DFT results

compound, space group, theory, lattice constant a [Å], lattice constant c [Å], density [g/cm³], mean distance to the nearest neighbour [Å]
CdZn4O5, I-4m2, PBEsol, 3.269, 23.44, 6.018, 1.993